DFT results

We ran r2SCAN on an In atom (bonded to 5 O; to 6 O without the defect; 2.64 Å from the defect) at an O vacancy holding one H (charge -1; as H on metal; the missing O was bonded to 2 In and 1 Ga; nearest metals Ga at 2.0 Å, In at 2.6 Å, In at 2.9 Å, Ga at 2.9 Å and Zn at 3.3 Å) in low-density non-crystalline InGaZnO₄ (mass density 5.53 g/cm³) (remark: such values missed their lab check, which had only other elements; a learned potential made the glass; metals trap two of the electrons, and in HSE06 such forms are almost never as stable as charge +1) and found that its C_Q(¹¹⁵In) is 227 MHz and its quadrupolar asymmetry is 0.59.